[DFT-r2SCAN] AlCoFe14 [Cmmm]: avg. Bader charge (Fe) = -0.07 e, avg. Bader charge (Co) = -0.29 e, avg. Bader charge (Al) = 1.33 e